| Formula | Space group | Case | Method | Remark | Result |
|---|---|---|---|---|---|
| zircon-type ScVO4 | I41/amd | - | HSE06 | - | elastic constant C44 26.37 GPa; Poisson's ratio (Hill average) 0.368; longitudinal speed of sound in a polycrystal 7.755 km/s; transverse speed of sound in a polycrystal 3.545 km/s; elastic Debye temperature 523.6 K |
| Zr2V3Cr | R-3m | Na_Zr center, 1 in every 8 substituted | r²SCAN+SOC | - | density of states within about 0.4 eV of the Fermi level 1.312 states/eV per atom |
| Ni2AuZn | I-4m2 | - | r2SCAN | doubtful: it includes the strain energy of another functional's geometry | energy of formation -0.04 eV per atom |
| Ni2CuIn2 | P-3m1 | (10-10) surface, 10.7 Å film | N12 | - | density of states within about 0.2 eV of the Fermi level 0.522 states/eV per atom |
| TiCuGeSi | P4/nmm | (100) facet, thickness t = 3.6 Å | PBEsol | - | work function 4.11 eV |
| Ti5GaSb2 | I4/mcm | (101) facet, thickness t = 4.6 Å | r2SCAN | - | density of states within about 0.2 eV of the Fermi level 1.299 states/eV per atom |
| CaPt3B | Pm | - | r2SCAN | - | lattice constant a 3.991 Å; lattice constant b 3.991 Å; lattice constant c 4.930 Å |
| Au4Ag3Sn2 | C2/m | (100) surface, 17.5 Å film | HSE06 | - | work function 4.36 eV |